First-principles data

Q: What does the study of doping limits (r2SCAN+rVV10, against HSE06's band edges) give for rhombohedral K2Sn2O3 (R-3m)?
A: The n-type doping limit below the CBM is -0.04 eV, the p-type dopability limit above the valence band edge is -0.74 eV and the lower of the two doping limits, each measured into the gap from its band edge is -0.74 eV.

Q: What does the study of doping limits (r2SCAN+rVV10, against HSE06's band edges) give for GaAsSe3 (Cmc21)?
A: The n-type doping limit below the CBM is 0.41 eV.

Q: What does the study of doping limits (r2SCAN, against HSE06's band edges) give for Ca10Si3O12(SO4)3F2 (P-6)?
A: The n-type doping limit below the CBM is 3.19 eV and the p-type dopability limit above the valence band edge is 1.73 eV.

Q: What does the study of doping limits (r2SCAN+rVV10, against HSE06's band edges) give for KHoTe2 (R-3m)?
A: The n-type doping limit below the CBM is -0.74 eV and the p-type dopability limit above the valence band edge is -0.44 eV.

Q: What does the study of doping limits (r2SCAN+rVV10, against HSE06's band edges) give for InGeSe (R-3m)?
A: The n-type doping limit below the CBM is -0.64 eV, the p-type dopability limit above the valence band edge is -0.57 eV and the lower of the two doping limits, each measured into the gap from its band edge is -0.64 eV.

Q: What does the study of doping limits (r2SCAN, against HSE06's band edges) give for delafossite LaCuO2?
A: The n-type doping limit below the CBM is 1.26 eV and the p-type dopability limit above the valence band edge is 0.48 eV.

Task: estimate the the study of doping limits (r2SCAN, against HSE06's band edges) result for CuHg2GaSe4 (I-4).
Answer: n-type doping limit below the CBM -0.37 eV and p-type dopability limit above the valence band edge 0.17 eV

Task: estimate the the study of doping limits (r2SCAN, against HSE06's band edges) result for CuIn3Se5 (P1).
Answer: n-type doping limit below the CBM -0.23 eV and p-type dopability limit above the valence band edge 0.35 eV

Q: What does the study of doping limits (r2SCAN+rVV10, against HSE06's band edges) give for cubic SnTe?
A: The n-type doping limit below the CBM is 0.335 eV.

Q: What does the study of doping limits (r2SCAN, against HSE06's band edges) give for InSiO3 (P-31m)?
A: The n-type doping limit below the CBM is -0.10 eV and the p-type dopability limit above the valence band edge is 1.34 eV.

Q: What does the study of doping limits (r2SCAN, against HSE06's band edges) give for Ca5Ga2As6 (Pbam)?
A: The n-type doping limit below the CBM is -0.337 eV and the p-type dopability limit above the valence band edge is -0.65 eV.

Task: estimate the the study of doping limits (r2SCAN+rVV10, against HSE06's band edges) result for AgZnInSe3 (Cm).
Answer: n-type doping limit below the CBM 0.04 eV, p-type dopability limit above the valence band edge 0.09 eV and larger of the doping-limit offsets EC − E_lim(n) and E_lim(p) − EV 0.09 eV